At the r2SCAN meta-GGA level, LaRh2As2 in P4/nmm shows a La 5d PDOS per atom integrated over occupied states of 2.2, an EF-referenced center of mass of the occupied La 5d partial DOS of -2.77 eV, a La 4f PDOS per atom integrated over occupied states of 0.2, an EF-referenced center of mass of the occupied La 4f partial DOS of -1.99 eV, a Rh 4d PDOS per atom integrated over occupied states of 8.3 and an EF-referenced center of mass of the occupied Rh 4d partial DOS of -2.90 eV. At the r2SCAN meta-GGA level, orthorhombic Zr3CoIr2Ga2Al in No. 38 shows a Zr 4d PDOS per atom integrated over occupied states of 3.0, an EF-referenced center of mass of the occupied Zr 4d partial DOS of -2.68 eV, a Co 3d PDOS per atom integrated over occupied states of 7.9, an EF-referenced center of mass of the occupied Co 3d partial DOS of -1.82 eV, an Ir 5d PDOS per atom integrated over occupied states of 7.9 and an EF-referenced center of mass of the occupied Ir 5d partial DOS of -3.22 eV.